First-principles data

[RPBE//r2SCAN+rVV10] α-cristobalite SiO2(101) with a single-silanol surface concentration of 4.9 × 10¹⁴ cm⁻², reaction O-Zr(C5H5)(NMe2)(OH)* + H2O → O-Zr(C5H5)(OH)2* + HNMe2 (co-reactant's ligand exchange; following O-H* + ZrCp(NMe2)3 → O-Zr(C5H5)(NMe2)2* + HNMe2 and then O-Zr(C5H5)(NMe2)2* + H2O → O-Zr(C5H5)(NMe2)(OH)* + HNMe2; the grafted Zr is bonded to one O of the surface), 1.63 nm² cell (remark: not checked against measurements): ΔE_ads of the pre-reaction complex (negative when bound) = -0.24 eV, reaction energy from separated reactants to separated products = -0.90 eV, reaction energy from isolated reactants to adsorbed products (before desorption) = -0.69 eV, gaseous product desorption energy = -0.21 eV